Crystal, System, Functional, Remark, Result
an isolated pair of neutral Li and Ga atoms, "lowest electronic state found, relative to the separate atoms", scalar-relativistic LDA, not checked against measurements, interaction energy at a separation of 2.2 Å -0.799 eV
CHC adlayer on Al-terminated Al3Ta(110), 1.4 nm² cell, rev-vdW-DF2, "not checked against measurements; the surface itself rearranges; a forced packing, past saturation", "integral formation energy per adsorbate at 12.9 nm⁻², CH4(g)/H2(g) references 4.13 eV"